First-principles data

compound  space group  functional  remark  formation enthalpy [eV atom⁻¹]
K2AgRuF6  Fm-3m  LDA  doubtful: it includes the strain energy of another functional's geometry  -2.29